First-principles data

According to HSE, monoclinic YScSi2O7 (C2/c, no. 15) (C2 atomic arrangement with 33% mixed pairs) (remark: doubtful: it includes the strain energy of another functional's geometry) has a relative energy vs. the C2 ordering with 100% heteroatomic pairs of 17.88 meV per atom. According to HSE, ZnCdV2O7 (C2) (C2 order with 33% unlike pairs) (remark: doubtful: it includes the strain energy of another functional's geometry) has a relative energy vs. the C2 ordering with 100% heteroatomic pairs of 12.22 meV per atom.